Computed values

HSE predicts that vanadium replacing Hf in a sheet of Hf3S4Se2 (1 in 12) has a substitution energy of 2.47 eV. HSE gives Bi replacing Te (Bi_Te) (site 4 of 4) in Ge8SSe3Te4 (#6) (1 in 8) (remark: doubtful: it includes the strain energy of another functional's geometry) a substitution energy of 1.23 eV. GGA-PBEsol predicts that Au replacing Pt (Au_Pt) (next to 4 Pd and 8 Pt) in PdPt6Mo (#123) (1 in 24) has a substitution energy of 0.34 eV. MACE-MPA-0 (machine-learned potential) predicts that As replacing Ge (As_Ge) in InGeO3 (#162) (1 in 6) has a substitution energy of 0.52 eV.